Calculated properties

Compound; Space group; Theory; Result
Zr5Te6; #164; DFT-r2SCAN; "middle principal plasma frequency normalised by the highest 0.62; solar absorptivity of a planar surface 54 %; luminous transmittance in daylight (200 nm film) 0.00 %; Q_LSP (−ε′/ε″) at 555 nm 0.00; reflectivity R(λ = 555 nm) 42 %; absolute reflectance anisotropy between polarizations at 555 nm 5 points"
Sc4Ir3; R-3m; r²SCAN+D4; "middle principal plasma frequency normalised by the highest 0.93; solar absorptivity of a planar surface 45 %; absolute reflectance anisotropy between polarizations at 1064 nm 4 points"